Calculated properties

| Crystal | Symmetry | Theory | Ca-site V<sub>zz</sub> [×10²¹ V/m²] | (V<sub>xx</sub> − V<sub>yy</sub>)/V<sub>zz</sub> at the Ca site | Magnitude of e²qQ/h at the Ca site [MHz] | Highest Ca NQR frequency [MHz] | Pd-site V<sub>zz</sub> [×10²¹ V/m²] | (V<sub>xx</sub> − V<sub>yy</sub>)/V<sub>zz</sub> at the Pd site |
|---|---|---|---|---|---|---|---|---|
| Al<sub>6</sub>PdCa<sub>2</sub> | P-3m1 | DFT-r2SCAN | 1.55 | 0.00 | 1.53 | 0.327 | -2.18 | 0.00 |